Computed values

A Hf atom (in C12H30HfN3; bonded to 3 N, and to 2 N of the surface) of the adsorbed product of the step N-H* + Hf(NEt2)4 → N-Hf(NEt2)3* + HNEt2 on β-Si3N4(0001) with 6.0 NH2 and 6.0 NH per nm² (coverage 0.67 per nm²) was studied in r2SCAN ΔSCF on r2SCAN+rVV10 geometries (remark: not checked against measurements; the product may have lower forms; less sure for a transition metal in a compound), where its core-level Hf 4f7/2 binding-energy shift (relative to Hf bonded to 4 N in gaseous Hf(NEt2)4) equals -0.72 eV, its initial-state part of the Hf 4f7/2 shift (relative to Hf bonded to 4 N in gaseous Hf(NEt2)4) equals 0.08 eV and its final-state (screening) part of the Hf 4f7/2 shift (relative to Hf bonded to 4 N in gaseous Hf(NEt2)4) equals -0.80 eV.
Within r2SCAN ΔSCF on r2SCAN+rVV10 geometries, a surface Hf atom (bonded to 6 O, and to N of the adsorbate; 0.9 Å below the adsorbate-free surface's top heavy atom) beside the adsorbed product of the step O-H* + Hf(NMe2)4 → O-Hf(NMe2)3* + HNMe2 on hydroxylated monoclinic HfO2(001), with 7.6 bridging OH per nm² (coverage 0.95 per nm²) (remark: its lab check passed, but had no case like this; the product may have lower forms; less sure for a transition metal in a compound) is found to have a Hf 4f7/2 core-level shift with respect to the substrate line of -0.05 eV, a Hf 4f7/2 XPS shift due to initial-state effects, measured from the substrate's own peak of -0.11 eV and a final-state component of the Hf 4f7/2 CLS (referenced to the substrate line) of 0.06 eV.